Relaxed structures from a DFT study of interstitial H at the Ga core of the Lomer edge dislocation in GaP (F-43m)

They can include metastable forms and reference structures, such as a clean host or a free molecule. Learned potentials proposed many of the starting structures, and made any amorphous part.

The defect in the dipole's cell (Ga280HP280, charge +1), relaxed in r2SCAN:
561
Lattice="19.1433 -19.3605 -1.9294 19.1434 19.3605 1.9258 0 0 15.4207" pbc="T T T"
Ga 19.173 -17.298 -0.001
P 17.369 -15.867 -0.002
P 21.189 -15.917 -0.002
Ga 19.659 -11.77 -0.004
Ga 23.494 -11.796 -0.001
Ga 15.909 -11.667 -0.002
Ga 12.149 -11.508 -0.001
P 21.593 -10.385 -0.003
P 25.491 -10.447 -0.002
P 10.209 -10.257 0
P 14.077 -10.257 -0.003
P 17.822 -10.337 -0.003
Ga 8.298 -6.426 0.004
Ga 12.113 -6.408 -0.004
Ga 15.871 -6.311 -0.001
Ga 19.59 -6.22 -0.003
Ga 23.447 -6.204 -0.003
Ga 27.375 -6.12 -0.003
Ga 31.317 -6.121 -0.002
P 10.196 -5.152 -0.004
P 6.458 -5.038 0.008
P 13.953 -5.024 0
P 17.654 -4.839 -0.002
P 21.465 -4.825 -0.002
P 25.352 -4.767 -0.003
P 33.342 -4.77 -0.002
P 29.348 -4.652 -0.003
Ga 9.004 -1.175 0.007
Ga 11.424 -1.189 -0.002
Ga 5.335 -0.755 0.019
Ga 15.094 -0.792 0
Ga 1.461 -0.721 0.004
Ga 18.946 -0.715 -0.002
Ga 22.831 -0.67 -0.002
Ga 35.867 -0.671 -0.003
Ga 26.782 -0.574 -0.003
Ga 31.919 -0.574 -0.003
P 18.791 -18.646 1.926
Ga 17.585 -14.505 1.926
Ga 21.4 -14.546 1.925
P 23.408 -13.195 1.925
P 19.545 -13.138 1.925
P 15.838 -12.992 1.926
Ga 10.211 -8.968 1.928
Ga 14.066 -8.964 1.925
Ga 17.824 -8.997 1.926
Ga 21.597 -8.994 1.925
Ga 25.482 -9.014 1.925
Ga 29.349 -9.021 1.925
P 8.274 -7.711 1.931
P 12.138 -7.699 1.924
P 15.947 -7.625 1.926
P 19.688 -7.589 1.925
P 23.527 -7.607 1.925
P 27.415 -7.556 1.925
Ga 10.205 -3.876 1.927
Ga 6.584 -3.717 1.928
Ga 13.839 -3.715 1.926
Ga 17.465 -3.483 1.926
Ga 21.284 -3.451 1.925
Ga 25.221 -3.369 1.925
Ga 33.476 -3.371 1.925
Ga 29.347 -3.22 1.925
P 8.45 -2.419 1.926
P 11.963 -2.427 1.927
P 4.927 -2.127 1.925
P 15.496 -2.128 1.927
P 19.283 -2.064 1.926
P 23.143 -2.032 1.925
P 35.558 -2.033 1.925
P 27.151 -1.926 1.925
P 31.55 -1.926 1.925
Ga 12.56 1.838 1.928
Ga 7.869 1.85 1.933
Ga 3.894 2.026 1.936
Ga 16.531 2.012 1.926
Ga 20.39 2.057 1.925
Ga 24.176 2.116 1.925
Ga 34.53 2.12 1.924
Ga 27.704 2.574 1.924
Ga 31.004 2.575 1.925
P 10.215 3.003 1.928
P 5.996 3.341 1.929
P 14.427 3.333 1.927
P 18.375 3.439 1.926
P 22.194 3.489 1.925
P 25.76 3.768 1.925
P 32.947 3.772 1.924
P 29.354 4.12 1.925
Ga 8.269 7.434 1.931
Ga 12.153 7.437 1.935
Ga 16.064 7.554 1.928
Ga 19.901 7.582 1.927
Ga 23.651 7.683 1.926
Ga 27.415 7.85 1.925
P 10.209 8.894 1.929
P 14.071 8.914 1.93
P 17.964 8.965 1.929
P 21.738 9.016 1.928
P 25.482 9.094 1.927
Ga 23.685 13.032 1.93
Ga 16.098 13.148 1.928
Ga 19.937 13.105 1.939
P 18.08 14.524 1.93
P 21.872 14.471 1.964
Ga 19.173 -17.298 3.852
P 17.369 -15.867 3.853
P 21.189 -15.917 3.853
Ga 19.659 -11.771 3.854
Ga 23.494 -11.796 3.851
Ga 15.908 -11.667 3.854
Ga 12.15 -11.508 3.854
P 21.593 -10.385 3.853
P 25.491 -10.447 3.851
P 10.21 -10.258 3.854
P 14.077 -10.256 3.854
P 17.822 -10.337 3.854
Ga 8.298 -6.417 3.854
Ga 12.118 -6.411 3.854
Ga 15.872 -6.31 3.854
Ga 19.592 -6.22 3.853
Ga 23.448 -6.204 3.853
Ga 27.377 -6.119 3.852
Ga 31.321 -6.12 3.852
P 10.204 -5.155 3.854
P 6.461 -5.025 3.854
P 13.954 -5.023 3.854
P 17.656 -4.84 3.853
P 21.467 -4.825 3.853
P 25.353 -4.767 3.852
P 33.347 -4.769 3.852
P 29.35 -4.652 3.852
Ga 9.002 -1.181 3.854
Ga 11.423 -1.186 3.854
Ga 5.335 -0.784 3.855
Ga 15.092 -0.79 3.853
Ga 1.471 -0.711 3.855
Ga 18.946 -0.715 3.853
Ga 22.831 -0.67 3.853
Ga 35.871 -0.669 3.852
Ga 26.782 -0.574 3.853
Ga 31.92 -0.574 3.852
P 7.433 0.525 3.854
P 12.989 0.519 3.854
P 3.526 0.667 3.855
P 16.895 0.667 3.853
P 20.77 0.712 3.853
P 24.658 0.784 3.853
P 34.048 0.787 3.852
P 28.234 1.294 3.852
P 30.474 1.295 3.852
Ga 10.212 4.468 3.854
Ga 6.156 4.73 3.854
Ga 14.263 4.718 3.854
Ga 18.162 4.804 3.853
Ga 21.976 4.847 3.853
Ga 25.662 5.088 3.852
Ga 33.045 5.093 3.852
Ga 29.354 5.366 3.852
P 8.25 5.983 3.854
P 12.171 5.981 3.854
P 16.152 6.156 3.853
P 20.016 6.215 3.853
P 23.723 6.36 3.853
P 27.42 6.568 3.852
P 31.287 6.571 3.852
Ga 14.074 10.345 3.855
Ga 17.951 10.35 3.859
Ga 21.733 10.353 3.855
Ga 25.492 10.383 3.855
P 16.028 11.749 3.856
P 23.612 11.724 3.858
P 12.14 11.804 3.854
P 19.86 11.751 3.865
Ga 18.268 15.904 3.854
Ga 22.092 15.876 3.857
P 20.274 17.293 3.856
P 18.791 -18.647 5.781
Ga 21.406 -14.551 5.782
Ga 17.587 -14.504 5.78
P 23.41 -13.194 5.78
P 19.55 -13.141 5.783
P 15.839 -12.992 5.782
Ga 10.211 -8.968 5.781
Ga 14.066 -8.964 5.782
Ga 17.824 -8.996 5.781
Ga 21.598 -8.994 5.781
Ga 25.483 -9.016 5.779
Ga 29.35 -9.023 5.778
P 8.274 -7.711 5.778
P 12.138 -7.698 5.784
P 15.947 -7.625 5.781
P 19.689 -7.589 5.781
P 23.529 -7.608 5.78
P 27.416 -7.557 5.779
Ga 10.205 -3.876 5.781
Ga 6.584 -3.717 5.781
Ga 13.839 -3.715 5.781
Ga 17.465 -3.483 5.78
Ga 21.284 -3.451 5.78
Ga 25.221 -3.37 5.78
Ga 33.476 -3.371 5.78
Ga 29.347 -3.22 5.78
P 8.45 -2.419 5.781
P 11.963 -2.427 5.782
P 4.927 -2.127 5.785
P 15.496 -2.128 5.78
P 19.283 -2.064 5.781
P 23.143 -2.032 5.78
P 35.558 -2.033 5.779
P 27.151 -1.926 5.78
P 31.55 -1.926 5.779
Ga 12.56 1.838 5.779
Ga 7.869 1.85 5.775
Ga 3.894 2.026 5.774
Ga 16.531 2.012 5.78
Ga 20.39 2.057 5.781
Ga 24.177 2.116 5.781
Ga 34.53 2.12 5.779
Ga 27.704 2.574 5.78
Ga 31.004 2.575 5.78
P 10.215 3.003 5.78
P 5.996 3.341 5.78
P 14.427 3.333 5.78
P 18.375 3.439 5.781
P 22.194 3.489 5.781
P 25.76 3.768 5.78
P 32.947 3.772 5.779
P 29.354 4.12 5.78
Ga 8.269 7.434 5.778
Ga 12.153 7.437 5.773
Ga 16.062 7.551 5.78
Ga 19.902 7.58 5.781
Ga 23.652 7.681 5.78
Ga 27.417 7.848 5.78
P 10.209 8.894 5.779
P 14.071 8.913 5.778
P 17.962 8.96 5.781
P 21.739 9.014 5.78
P 25.483 9.09 5.78
Ga 23.689 13.045 5.78
Ga 19.963 13.134 5.781
Ga 16.106 13.152 5.782
P 18.09 14.531 5.781
P 21.904 14.517 5.781
Ga 19.181 -17.299 7.703
P 17.375 -15.867 7.708
P 21.211 -15.927 7.713
Ga 19.66 -11.77 7.709
Ga 23.497 -11.796 7.708
Ga 15.909 -11.667 7.709
Ga 12.149 -11.508 7.709
P 21.595 -10.385 7.709
P 25.493 -10.448 7.707
P 10.209 -10.257 7.709
P 14.077 -10.257 7.71
P 17.823 -10.337 7.709
Ga 8.298 -6.426 7.705
Ga 12.113 -6.407 7.712
Ga 15.871 -6.31 7.708
Ga 19.59 -6.219 7.708
Ga 23.447 -6.204 7.708
Ga 27.376 -6.12 7.707
Ga 31.317 -6.122 7.707
P 10.196 -5.152 7.712
P 6.458 -5.038 7.701
P 13.952 -5.024 7.708
P 17.654 -4.839 7.709
P 21.466 -4.825 7.708
P 25.352 -4.767 7.708
P 33.342 -4.77 7.706
P 29.348 -4.652 7.707
Ga 9.004 -1.174 7.7
Ga 11.424 -1.189 7.71
Ga 5.335 -0.755 7.691
Ga 15.094 -0.792 7.707
Ga 1.461 -0.721 7.706
Ga 18.947 -0.715 7.708
Ga 22.831 -0.67 7.708
Ga 35.867 -0.671 7.706
Ga 26.782 -0.574 7.708
Ga 31.919 -0.574 7.707
P 7.453 0.547 7.722
P 12.991 0.516 7.704
P 3.518 0.669 7.702
P 16.896 0.666 7.708
P 20.771 0.712 7.708
P 24.658 0.784 7.708
P 34.047 0.787 7.707
P 28.234 1.294 7.708
P 30.474 1.296 7.707
Ga 10.237 4.509 7.676
Ga 6.159 4.733 7.702
Ga 14.27 4.719 7.704
Ga 18.164 4.805 7.708
Ga 21.977 4.847 7.708
Ga 25.663 5.089 7.708
Ga 33.047 5.093 7.707
Ga 29.355 5.366 7.708
P 8.254 5.989 7.704
P 12.187 5.999 7.698
P 16.155 6.158 7.708
P 20.017 6.216 7.708
P 23.724 6.36 7.708
P 27.421 6.568 7.708
P 31.288 6.571 7.707
Ga 14.072 10.341 7.707
Ga 17.951 10.349 7.704
Ga 21.733 10.353 7.705
Ga 25.492 10.383 7.705
P 16.026 11.746 7.707
P 23.612 11.724 7.703
P 12.14 11.803 7.708
P 19.86 11.75 7.696
Ga 18.268 15.904 7.708
Ga 22.092 15.876 7.705
P 20.274 17.292 7.706
P 4.841 -2.246 9.533
Ga 8.017 1.986 9.546
P 18.771 -18.639 9.636
Ga 17.59 -14.505 9.636
Ga 21.411 -14.548 9.636
P 23.417 -13.197 9.635
P 19.552 -13.142 9.636
P 15.841 -12.994 9.636
Ga 10.21 -8.969 9.636
Ga 14.065 -8.963 9.637
Ga 17.823 -8.995 9.636
Ga 21.598 -8.994 9.635
Ga 25.483 -9.016 9.635
Ga 29.349 -9.024 9.635
P 8.272 -7.712 9.635
P 12.136 -7.698 9.638
P 15.945 -7.624 9.637
P 19.688 -7.588 9.636
P 23.529 -7.608 9.635
P 27.416 -7.557 9.635
Ga 10.18 -3.866 9.637
Ga 6.58 -3.758 9.64
Ga 13.833 -3.719 9.635
Ga 17.46 -3.482 9.636
Ga 21.282 -3.451 9.636
Ga 25.22 -3.37 9.635
Ga 33.467 -3.375 9.634
Ga 29.344 -3.221 9.635
P 8.411 -2.404 9.629
P 11.953 -2.434 9.634
P 15.488 -2.127 9.636
P 19.28 -2.064 9.636
P 23.141 -2.032 9.636
P 35.546 -2.035 9.633
P 27.15 -1.926 9.635
P 31.545 -1.926 9.634
Ga 12.585 1.836 9.628
Ga 3.925 2.015 9.609
Ga 16.537 2.012 9.636
Ga 20.392 2.056 9.636
Ga 24.177 2.116 9.636
Ga 34.533 2.12 9.634
Ga 27.705 2.574 9.635
Ga 31.006 2.575 9.635
P 10.274 3.069 9.603
P 6.031 3.342 9.633
P 14.437 3.339 9.635
P 18.378 3.44 9.636
P 22.196 3.489 9.636
P 25.761 3.768 9.635
P 32.95 3.772 9.635
P 29.355 4.12 9.635
Ga 8.273 7.434 9.633
Ga 12.152 7.434 9.633
Ga 16.064 7.553 9.635
Ga 19.901 7.582 9.635
Ga 23.651 7.683 9.635
Ga 27.415 7.85 9.635
P 10.211 8.894 9.636
P 14.071 8.912 9.635
P 17.964 8.965 9.634
P 21.738 9.016 9.633
P 25.482 9.093 9.634
Ga 23.685 13.032 9.631
Ga 16.098 13.147 9.635
Ga 19.936 13.105 9.623
P 18.08 14.523 9.632
P 21.872 14.47 9.598
Ga 22.005 15.781 11.526
Ga 19.181 -17.299 11.569
P 17.375 -15.867 11.563
P 21.211 -15.927 11.558
Ga 19.66 -11.77 11.563
Ga 23.497 -11.796 11.563
Ga 15.909 -11.667 11.564
Ga 12.149 -11.508 11.564
P 21.595 -10.385 11.562
P 25.493 -10.448 11.563
P 10.209 -10.257 11.564
P 14.077 -10.258 11.564
P 17.823 -10.337 11.563
Ga 8.299 -6.43 11.565
Ga 12.109 -6.405 11.564
Ga 15.868 -6.309 11.564
Ga 19.589 -6.219 11.563
Ga 23.447 -6.204 11.563
Ga 27.375 -6.121 11.563
Ga 31.316 -6.123 11.563
P 6.448 -5.051 11.565
P 10.191 -5.148 11.564
P 13.95 -5.023 11.564
P 17.652 -4.839 11.563
P 21.465 -4.825 11.563
P 25.352 -4.767 11.563
P 33.34 -4.771 11.562
P 29.347 -4.653 11.563
Ga 4.736 -1.221 11.565
Ga 8.998 -1.224 11.564
Ga 11.423 -1.203 11.565
Ga 15.087 -0.789 11.564
Ga 1.401 -0.744 11.565
Ga 18.944 -0.715 11.564
Ga 22.83 -0.67 11.563
Ga 35.854 -0.676 11.562
Ga 26.781 -0.574 11.563
Ga 31.915 -0.575 11.562
P 12.977 0.519 11.564
H 6.427 0.552 11.565
P 3.502 0.681 11.566
P 16.892 0.666 11.564
P 20.769 0.711 11.564
P 7.833 0.791 11.564
P 24.657 0.784 11.564
P 34.042 0.789 11.562
P 28.233 1.294 11.563
P 30.473 1.296 11.563
Ga 10.229 4.503 11.565
Ga 6.169 4.731 11.565
Ga 14.271 4.72 11.564
Ga 18.165 4.805 11.564
Ga 21.977 4.848 11.563
Ga 25.662 5.089 11.563
Ga 33.047 5.093 11.562
Ga 29.355 5.366 11.563
P 8.257 5.991 11.565
P 12.184 5.994 11.564
P 16.156 6.16 11.564
P 20.018 6.217 11.563
P 23.724 6.361 11.563
P 27.421 6.569 11.563
P 31.288 6.571 11.562
Ga 14.07 10.339 11.564
Ga 17.949 10.349 11.562
Ga 21.728 10.35 11.561
Ga 25.49 10.382 11.562
P 16.024 11.745 11.563
P 23.606 11.721 11.559
P 12.139 11.802 11.564
P 19.857 11.751 11.559
Ga 18.246 15.892 11.561
P 20.252 17.277 11.554
P 18.791 -18.647 13.491
Ga 21.406 -14.551 13.489
Ga 17.587 -14.505 13.491
P 23.41 -13.194 13.491
P 19.549 -13.141 13.488
P 15.839 -12.993 13.491
Ga 10.21 -8.969 13.492
Ga 14.065 -8.963 13.49
Ga 17.823 -8.996 13.491
Ga 21.597 -8.994 13.49
Ga 25.483 -9.016 13.491
Ga 29.349 -9.023 13.492
P 8.272 -7.712 13.495
P 12.136 -7.699 13.49
P 15.945 -7.624 13.491
P 19.688 -7.589 13.49
P 23.528 -7.608 13.49
P 27.415 -7.557 13.491
Ga 10.18 -3.866 13.492
Ga 6.58 -3.758 13.489
Ga 13.833 -3.719 13.493
Ga 17.46 -3.482 13.491
Ga 21.282 -3.451 13.491
Ga 25.22 -3.37 13.49
Ga 33.467 -3.374 13.49
Ga 29.344 -3.221 13.49
P 8.411 -2.404 13.499
P 11.953 -2.434 13.495
P 15.488 -2.128 13.491
P 19.28 -2.064 13.491
P 23.141 -2.032 13.491
P 35.547 -2.035 13.491
P 27.15 -1.926 13.49
P 31.545 -1.926 13.49
Ga 12.585 1.837 13.5
Ga 3.925 2.015 13.522
Ga 16.537 2.013 13.492
Ga 20.392 2.057 13.491
Ga 24.177 2.117 13.491
Ga 34.533 2.12 13.49
Ga 27.705 2.575 13.49
Ga 31.006 2.575 13.49
P 10.273 3.069 13.526
P 6.03 3.342 13.496
P 14.437 3.339 13.493
P 18.378 3.44 13.492
P 22.195 3.49 13.491
P 25.761 3.769 13.491
P 32.95 3.772 13.49
P 29.355 4.12 13.49
Ga 8.273 7.434 13.496
Ga 12.152 7.434 13.496
Ga 16.064 7.553 13.492
Ga 19.901 7.582 13.492
Ga 23.65 7.683 13.491
Ga 27.414 7.849 13.49
P 10.21 8.894 13.493
P 14.07 8.911 13.493
P 17.963 8.965 13.492
P 21.737 9.017 13.491
P 25.481 9.093 13.491
Ga 23.673 13.023 13.491
Ga 16.095 13.145 13.492
Ga 19.937 13.106 13.491
P 18.077 14.522 13.492
P 21.873 14.479 13.491
P 4.842 -2.246 13.598
Ga 8.015 1.985 13.582
P 7.453 0.547 15.407
P 12.991 0.516 15.424
P 3.518 0.669 15.429
P 16.896 0.666 15.419
P 20.77 0.712 15.419
P 24.658 0.784 15.418
P 34.047 0.787 15.417
P 28.234 1.294 15.418
P 30.474 1.296 15.418
Ga 6.159 4.734 15.427
Ga 14.27 4.72 15.424
Ga 18.164 4.805 15.42
Ga 21.977 4.848 15.419
Ga 25.662 5.089 15.418
Ga 33.046 5.094 15.418
Ga 29.354 5.366 15.418
P 8.254 5.99 15.425
P 12.187 6 15.431
P 16.156 6.16 15.421
P 20.017 6.217 15.42
P 23.723 6.361 15.418
P 27.42 6.569 15.418
P 31.287 6.571 15.418
Ga 14.07 10.34 15.421
Ga 17.949 10.349 15.421
Ga 21.728 10.35 15.421
Ga 25.49 10.382 15.419
P 16.024 11.746 15.421
P 23.606 11.721 15.422
P 12.139 11.803 15.421
P 19.857 11.751 15.424
Ga 18.246 15.892 15.422
P 20.252 17.277 15.428
Ga 10.238 4.509 15.452
Ga 22.005 15.781 15.456
